| formula | symmetry | case | theory | result | lab value |
|---|---|---|---|---|---|
| Si<sub>4</sub>TaTi | P2<sub>1</sub>/m | P21/m-type order, 67% pairs of dissimilar atoms | LDA | lattice parameter a 6.992 Å; b 3.557 Å; c 7.019 Å; density 6.704 g/cm^3; average nearest-neighbor distance 2.485 Å; lattice parameter β (conventional cell) 104.5 deg | - |
| CuHg3S4 | Pmm2 | -2% biaxial strain in the (010) plane | PBEsol | lattice parameter a 3.898 Å; b 8.242 Å; c 5.579 Å; density 7.352 g/cm^3; average nearest-neighbor distance 2.378 Å; minimum distance from S to its nearest neighbors 2.245 Å | - |
| HfO<sub>8</sub>Zr<sub>3</sub> | Pmm2 | - | PBEsol | lattice parameter a 3.579 Å; b 7.155 Å; c 5.165 Å; density 7.285 g/cm^3; average nearest-neighbor distance 2.070 Å; minimum distance from O to its nearest neighbors 2.062 Å | - |
| BiSb<sub>3</sub>Sn<sub>2</sub>Te<sub>8</sub> | Cm | +1.5% (100) biaxial strain | rev-vdW-DF2 | lattice parameter a 27.35 Å; b 4.452 Å; c 7.721 Å; density 6.504 g/cm^3; average nearest-neighbor distance 3.096 Å; minimum distance from Te to its nearest neighbors 3.015 Å | - |
| Co<sub>2</sub>NiPd | Cmmm | - | PBEsol | lattice parameter a 5.017 Å; b 7.280 Å; c 2.540 Å; density 10.13 g/cm^3; average nearest-neighbor distance 2.508 Å | - |
| layered LiNiO2 | R-3m | +2.4% biaxial strain in the (0001) plane | PBEsol | lattice parameter a 2.926 Å; c 13.76 Å; density 4.768 g/cm^3; average nearest-neighbor distance 2.004 Å; minimum distance from Ni to its nearest neighbors 1.963 Å; longest center-to-vertex distance in the Ni coordination polyhedron 1.963 Å | unstrained LiNiO2 (layered, R-3m): density = 4.7 g/cm³; unstrained LiNiO2 (layered, hexagonal, R-3m): a = 2.88, c = 14.18 Å |
| Hf2Nb2TiC5 | I4mm | at 2 GPa | PBEsol | lattice parameter a 3.170 Å; c 22.29 Å; density 9.644 g/cm^3; average nearest-neighbor distance 2.193 Å; minimum distance from Nb to its nearest neighbors 2.124 Å; longest center-to-vertex distance in the Nb coordination polyhedron 2.291 Å | - |
| Br<sub>6</sub>Cs<sub>2</sub>GeSn | P4/m | - | PBEsol | lattice parameter a 7.915 Å; c 5.641 Å; density 4.401 g/cm^3; average nearest-neighbor distance 2.972 Å; minimum distance from Br to its nearest neighbors 2.735 Å; longest center-to-vertex distance in the Br coordination polyhedron 2.886 Å | - |
| BiSb<sub>3</sub>Se<sub>2</sub>Te<sub>4</sub> | - | 2D sheet, -0.5% uniaxial strain along the shortest lattice vector | PBEsol | lattice parameter a 4.163 Å; b 7.266 Å; average nearest-neighbor distance 2.968 Å; out-of-plane distance between the outermost atoms 7.105 Å; minimum distance from Te to its nearest neighbors 2.938 Å; longest center-to-vertex distance in the Te coordination polyhedron 3.041 Å | - |
| Cu<sub>2</sub>O | Pn-3m | +2.4% (111) biaxial strain | PBEsol | lattice parameter a 4.254 Å; density 6.191 g/cm^3; average nearest-neighbor distance 1.842 Å; minimum distance from O to its nearest neighbors 1.839 Å; longest center-to-vertex distance in the O coordination polyhedron 1.846 Å; perpendicular strain ε<sub>⊥</sub> along the (111) normal -4.561 % | unstrained Cu2O (Cu2O type, Pn-3m): density = 6.1 g/cm³ (293 K, X-ray density); unstrained Cu2O (cuprite, Pn-3m): a = 4.27 Å |
| MnCoW2O8 | P2 | -1.5% uniaxial strain along [001] | PBEsol | lattice parameter a 4.652 Å; b 5.698 Å; c 4.869 Å; density 7.843 g/cm^3; average nearest-neighbor distance 1.890 Å; minimum distance from O to its nearest neighbors 1.816 Å | - |
| Br<sub>4</sub>F<sub>2</sub>Mg<sub>3</sub> | I4/mmm | - | PBEsol | lattice parameter a 7.723 Å; c 7.567 Å; density 3.168 g/cm^3; average nearest-neighbor distance 2.258 Å; minimum distance from F to its nearest neighbors 1.892 Å; longest center-to-vertex distance in the F coordination polyhedron 1.892 Å | - |